DFT results

Q: What does r2SCAN give for Mn at the symmetric Σ7 [-111] tilt grain boundary on the (321) plane in bcc Mo (Mo substitutional site, 2.0 Å off the boundary plane, 1 solute/0.93 nm²) (remark: this method missed its lab check)?
A: The ΔE_seg (bulk Mo substitutional reference, negative = exothermic segregation) is -0.14 eV.

Task: estimate the r2SCAN result for chromium at the coincidence-lattice interface of molybdenum (110) with the titanium-terminated (111) face of TiN (solute coverage 1 atom per 0.98 nm², 14:13 coincidence cell, 0.8° rotation, TiN strained 0.2% and -2.7%) (remark: not checked against measurements; an idealized interface, with no sites tried inside the TiN).
Answer: segregation energy at the preferred site with respect to the substitutional position in bulk Mo (negative = exothermic) -0.06 eV